Simulation summary

[PBEsol + non-self-consistent spin-orbit coupling on rescaled r²SCAN geometries] MoP (molybdenum phosphide) [#187], freestanding 1.12 nm (10-10) film, 8 atomic layers thick, inequivalent surfaces, P-terminated top covered by an ordered hydrogen overlayer at 9.7 atoms nm⁻²: Fermi-level DOS normalized per conductor atom = 0.525 states/(eV atom)
[DFT (PBEsol)] AuAl2 in amorphous form, from a melt-quench simulation (remark: a learned potential made the glass): D(E_F) = 0.32 states/(eV atom), energy above the Fm-3m crystal = 0.217 eV/atom
[DFT (PBEsol)] Al3Ir [#194], aluminum atoms randomly occupying iridium lattice sites, 25% of Ir sites, equivalent to 6.2 per 100 total lattice sites (remark: the perfect host distorts too; the lattice partly rebuilt itself on relaxing; a cell changed shape, which a film might not allow): electronic density of states at the Fermi energy, N(E_F) = 0.29 states/(eV atom)
[r2SCAN meta-GGA] Mo3Si [Pm-3n], free-standing 0.43 nm thick (110) film, 5 atomic layers, both faces Si-terminated: electronic density of states at the Fermi energy, N(E_F) = 0.658 states/(eV atom)
[LDA on PBEsol geometries] Mo3Al [Pm-3n], antisite disorder, long-range order parameter 0.89, where 1 is ordered and 0 random: electronic density of states at the Fermi energy, N(E_F) = 0.48 states/(eV atom), energy per atom relative to the perfect crystal = 0.054 eV per atom
[DFT (PBEsol)] CoSi2 [Fm-3m], randomly placed interstitial C atoms, 2.9 per 100 lattice sites, begun on the site that a DFT search chose (remark: the interstitials may not be on their most stable site): electronic density of states at the Fermi energy, N(E_F) = 0.30 states/(eV atom)
[r2SCAN meta-GGA] MoSi2 [I4/mmm], free-standing 0.45 nm thick (110) film, 2 atomic layers: electronic density of states at the Fermi energy, N(E_F) = 0.555 states/(eV atom)
[r2SCAN meta-GGA] Ir (iridium) [#225], freestanding 3.11 nm (111) film, slab of 14 atomic layers, ordered O adlayer (7.8 atoms/nm²) on the top surface: Fermi-level DOS normalized per conductor atom = 0.949 states/(eV atom)
[r²SCAN on PBEsol geometries] Ni2Si (dinickel silicide) [#62], antisite mixing between the sublattices, long-range atomic order 0.51, ordered limit 1, random limit 0 (remark: the lattice partly rebuilt itself on relaxing; a cell changed shape, which a film might not allow): electronic density of states at the Fermi energy, N(E_F) = 0.57 states/(eV atom), energy per atom relative to the perfect crystal = 0.214 eV per atom
[DFT (PBEsol)] TiSi2 (titanium disilicide) [#70], carbon atoms inserted at random interstitial positions, N_defects/N_sites = 2.9/100: electronic density of states at the Fermi energy, N(E_F) = 0.31 states/(eV atom)
[DFT (PBEsol)] PtSi (platinum silicide) [#62], silicon atoms randomly occupying platinum lattice sites, 12% of Pt sites, equivalent to 6.0 per 100 total lattice sites (remark: the perfect host distorts too; many defects may have changed form on relaxing): electronic density of states at the Fermi energy, N(E_F) = 0.29 states/(eV atom)
[LDA on PBEsol geometries] NiSi2 (nickel disilicide) [#225], hydrogen atoms inserted at random interstitial positions, N_defects/N_sites = 12.1/100 (remark: many defects may have changed form on relaxing; not fully relaxed): electronic density of states at the Fermi energy, N(E_F) = 0.27 states/(eV atom)
[PBEsol on rescaled r²SCAN geometries] RuAl (ruthenium aluminide) [#221], freestanding 0.75 nm (100) film, 5 atomic layers thick, Al-terminated top and bottom, top side covered with 5.6 ordered H adatoms per nm²: Fermi-level DOS normalized per conductor atom = 0.333 states/(eV atom)
[r²SCAN on PBEsol geometries] Ir80C20 in amorphous form, from a melt-quench simulation (remark: some light atoms bonded to each other; not fully relaxed; a learned potential made the glass): D(E_F) = 0.79 states/(eV atom)
[r²SCAN on PBEsol geometries] W [Im-3m], randomly placed P atoms on W sites, 6.0 per 100 lattice sites: electronic density of states at the Fermi energy, N(E_F) = 0.43 states/(eV atom)
[DFT (PBEsol)] CoAl (cobalt aluminide) [#221], freestanding 0.8 nm (110) film, slab of 4 atomic layers, ordered N adlayer (8.9 atoms/nm²) on the top surface (remark: the adsorbed layer is unstable against desorbing as molecules): Fermi-level DOS normalized per conductor atom = 0.762 states/(eV atom)
[r²SCAN on PBEsol geometries] AuAl [P21/m], randomly placed Al vacancies, 6.0 per 100 lattice sites, or 12% of the Al sites (remark: the perfect host distorts too; a cell changed shape, which a film might not allow): electronic density of states at the Fermi energy, N(E_F) = 0.24 states/(eV atom)
[r²SCAN on PBEsol geometries] WSi2 (tungsten disilicide) [#139], nitrogen atoms inserted at random interstitial positions, N_defects/N_sites = 12.2/100 (remark: a cell changed shape, which a film might not allow): electronic density of states at the Fermi energy, N(E_F) = 0.19 states/(eV atom)
[RPBE on rescaled r²SCAN geometries] PtAl [#198], suspended 0.95 nm diameter [110]-oriented nanowire, Al17Pt17 per period, 34 atoms in total (remark: partly reconstructed from the ideal cut): electronic density of states at the Fermi energy, N(E_F) = 0.256 states/(eV atom)
[r²SCAN on PBEsol geometries] IrAl [#221], antisite mixing between the sublattices, long-range atomic order 0.75, ordered limit 1, random limit 0 (remark: a cell changed shape, which a film might not allow): electronic density of states at the Fermi energy, N(E_F) = 0.31 states/(eV atom), energy per atom relative to the perfect crystal = 0.254 eV per atom
[RPBE on rescaled r²SCAN geometries] NbSi2 (niobium disilicide) [#180], freestanding 0.37 nm (10-10) film, 5-layer slab, Si-terminated on both sides, outermost Si–Si interlayer spacing 0.66 Å before relaxation: electronic density of states at the Fermi energy, N(E_F) = 0.586 states/(eV atom)
[r²SCAN on PBEsol geometries] Al4Ca in amorphous form, from a melt-quench simulation (remark: a learned potential made the glass): D(E_F) = 0.39 states/(eV atom), energy above the I4/mmm crystal = 0.128 eV/atom
[RPBE on rescaled r²SCAN geometries] TiAl (titanium aluminide) [#123], suspended 0.45 nm diameter [100]-oriented nanowire, indices of the four-atom cell, 4 atoms per repeat, as Al2Ti2: electronic density of states at the Fermi energy, N(E_F) = 0.654 states/(eV atom)
[r²SCAN on rescaled PBEsol geometries] Pt (platinum) [#225], suspended 1.26 nm diameter [110]-oriented nanowire, 23-atom repeat unit: electronic density of states at the Fermi energy, N(E_F) = 1.47 states/(eV atom)
[PBEsol on rescaled r²SCAN geometries] Mo [Im-3m], free-standing 0.95 nm thick (100) film, 6 atomic layers: electronic density of states at the Fermi energy, N(E_F) = 0.867 states/(eV atom)
[PBEsol + non-self-consistent spin-orbit coupling on rescaled r²SCAN geometries] NbAs (niobium arsenide) [#109], freestanding 1.77 nm (001) film, 12 atomic layers thick, inequivalent surfaces, Nb-terminated top covered by an ordered hydrogen overlayer at 8.3 atoms nm⁻² (remark: functionals differ widely on its moments): Fermi-level DOS normalized per conductor atom = 0.414 states/(eV atom)
[RPBE on rescaled r²SCAN geometries] NiAl (nickel monoaluminide) [#221], freestanding 1.21 nm (110) film, slab of 6 atomic layers, ordered O adlayer (8.6 atoms/nm²) on the top surface: Fermi-level DOS normalized per conductor atom = 0.388 states/(eV atom)
[r²SCAN on PBEsol geometries] Al (aluminum) [#225], hydrogen atoms inserted at random interstitial positions, N_defects/N_sites = 2.9/100: electronic density of states at the Fermi energy, N(E_F) = 0.38 states/(eV atom)
[PBEsol on rescaled r²SCAN geometries] TaAs [I41md], free-standing 1.12 nm thick (112) film, 10 atomic layers, unlike faces with the top one Ta-terminated (remark: functionals differ widely on its moments): electronic density of states at the Fermi energy, N(E_F) = 0.656 states/(eV atom)
[r2SCAN meta-GGA] TaN (tantalum mononitride) [#187], suspended 0.62 nm diameter [0001]-oriented nanowire, Ta4N4 per period, 8 atoms in total (remark: partly reconstructed from the ideal cut; magnetic here, unlike the bulk, perhaps spuriously): electronic density of states at the Fermi energy, N(E_F) = 0.178 states/(eV atom)
[RPBE on rescaled r²SCAN geometries] Ru2Si [#62], freestanding 0.44 nm (100) film, 10-atomic-layer slab, Ru-terminated on both sides, unrelaxed spacing of 0.18 Å to the subsurface Si layer (remark: functionals differ widely on its moments): electronic density of states at the Fermi energy, N(E_F) = 1.13 states/(eV atom)
[RPBE on rescaled r²SCAN geometries] RhSi [Pnma], free-standing 0.47 nm diameter [001] nanowire, 8 atoms per repeat, as Rh4Si4 (remark: partly reconstructed from the ideal cut): broadened density of states at the Fermi level (E_F in the band gap) = 0.0254 states/(eV atom)